First-principles data

| compound | space group | system | theory | remark | result |
|---|---|---|---|---|---|
| Sr2MoO5 | C2/m | - | r2SCAN | - | length of lattice vector a 12.55 Å; unit cell dimension b 6.327 Å; lattice constant c 7.113 Å |
| (100) La4In2O surface | I4/mmm | 9.8 Å thick film | HSE06 | - | workfunction 2.57 eV |
| Hf2Ti2C3N | R-3m | neutral vacancy on the Hf sublattice (V_Hf), 32-atom supercell, referenced to the pure elements | HSE06 | doubtful: it includes the strain energy of another functional's geometry | formation enthalpy 9.13 eV |
| Sc2Cu3Ga | R-3m | Li atom occupying a Ga lattice site (Li_Ga), 1 out of 4 | HSE06 | - | density of states N(E) averaged over approximately EF ± 0.4 eV 0.518 states/eV per atom |